DFT results

r2SCAN molecular dynamics gives the recoil ejection of HfCl4 from the surface of HCl-dosed clean amorphous HfO₂, 7.5 HCl/nm² (outward-normal kick to the whole HfCl₄ group incl. shared ligands, 2 Hf-Cl and 2 Cl-Hf bonds to the surface, Hf 2.09 Å below the highest atom, 1.19 nm² cell, 0 K, single trajectory at 4.046 eV recoil) (remark: may be off, as the trajectory didn't conserve energy well; a learned potential made the glass) a magnetic moment within the HfCl4's atomic spheres (at 34.3 fs) of 0.00 μB, a magnetic moment within the HfCl4's atomic spheres (at 74.8 fs) of 0.00 μB, a magnetic moment within the HfCl4's atomic spheres (at 125.8 fs) of 0.00 μB, a magnetic moment within the HfCl4's atomic spheres (at 188.8 fs) of 0.00 μB, a magnetic moment within the HfCl4's atomic spheres (at 272.8 fs) of 0.00 μB and a magnetic moment within the HfCl4's atomic spheres (at 397.3 fs) of 0.00 μB.